DFT (r2SCAN) predicts that SrAuF6 (P-1) (at T = 300 K) has a phonon thermal conductivity of 1.7 W m⁻¹ K⁻¹, a phonon thermal conductivity of the isotopically pure crystal of 1.7 W m⁻¹ K⁻¹, a κ_lat (grain size 100 nm) of 1.5 W m⁻¹ K⁻¹, a lattice thermal diffusivity (D_lat) of 0.62 mm²/s, a CV/V of 2.69 MJ/(m³ K) and a heat-capacity-weighted mean anharmonic linewidth relative to frequency (%) of 5.0.
DFT (r2SCAN) predicts that scandium aluminate (ScAlO3) (R-3) (at T = 600 K) has a phonon thermal conductivity of 7.4 W m⁻¹ K⁻¹, a phonon thermal conductivity of the isotopically pure crystal of 7.4 W m⁻¹ K⁻¹, a κ_lat (grain size 100 nm) of 5.8 W m⁻¹ K⁻¹, a lattice thermal diffusivity (D_lat) of 2.0 mm²/s, a CV/V of 3.75 MJ/(m³ K) and a heat-capacity-weighted mean anharmonic linewidth relative to frequency (%) of 3.1.
r²SCAN+U predicts that Co(VO)2(PO4)2 (P21/c) (at T = 600 K) has a phonon thermal conductivity of 2.6 W m⁻¹ K⁻¹, a phonon thermal conductivity of the isotopically pure crystal of 2.6 W m⁻¹ K⁻¹, a κ_lat (grain size 100 nm) of 2.3 W m⁻¹ K⁻¹, a lattice thermal diffusivity (D_lat) of 0.83 mm²/s, a CV/V of 3.19 MJ/(m³ K) and a heat-capacity-weighted mean anharmonic linewidth relative to frequency (%) of 4.0.
r²SCAN+U predicts that double perovskite NiMnIn2O6 (at T = 300 K) has a phonon thermal conductivity of 3.4 W m⁻¹ K⁻¹, a phonon thermal conductivity of the isotopically pure crystal of 3.4 W m⁻¹ K⁻¹, a κ_lat (grain size 100 nm) of 2.5 W m⁻¹ K⁻¹, a lattice thermal diffusivity (D_lat) of 1.1 mm²/s, a CV/V of 3.06 MJ/(m³ K) and a heat-capacity-weighted mean anharmonic linewidth relative to frequency (%) of 3.7.
DFT (r2SCAN) gives Ag2Ga2GeO6 (C2/m) (at T = 300 K) a phonon thermal conductivity of 17 W m⁻¹ K⁻¹, a phonon thermal conductivity of the isotopically pure crystal of 17 W m⁻¹ K⁻¹, a κ_lat (grain size 100 nm) of 9.8 W m⁻¹ K⁻¹, a lattice thermal diffusivity (D_lat) of 6.8 mm²/s, a CV/V of 2.50 MJ/(m³ K) and a heat-capacity-weighted mean anharmonic linewidth relative to frequency (%) of 1.7.
DFT (r2SCAN) predicts that KAl(CO3)2 (R-3) (at T = 300 K) has a phonon thermal conductivity of 5.4 W m⁻¹ K⁻¹, a phonon thermal conductivity of the isotopically pure crystal of 5.4 W m⁻¹ K⁻¹, a κ_lat (grain size 100 nm) of 4.2 W m⁻¹ K⁻¹, a lattice thermal diffusivity (D_lat) of 2.5 mm²/s, a CV/V of 2.18 MJ/(m³ K) and a heat-capacity-weighted mean anharmonic linewidth relative to frequency (%) of 1.9.
DFT (r2SCAN) gives MgZnSnO4 (Imma) (at 300 K) a lattice thermal conductivity along the a axis of 19 W m⁻¹ K⁻¹, a lattice thermal conductivity along the b axis of 24 W m⁻¹ K⁻¹ and a κph ∥ c of 17 W m⁻¹ K⁻¹.
DFT (r2SCAN) predicts that V2Co2GaSb (I-42d) (at 600 K) has a phonon thermal conductivity of 7.5 W m⁻¹ K⁻¹, a phonon thermal conductivity of the isotopically pure crystal of 7.5 W m⁻¹ K⁻¹, a κ_lat (grain size 100 nm) of 5.1 W m⁻¹ K⁻¹, a lattice thermal diffusivity (D_lat) of 2.8 mm²/s, a CV/V of 2.72 MJ/(m³ K) and a heat-capacity-weighted mean anharmonic linewidth relative to frequency (%) of 1.3.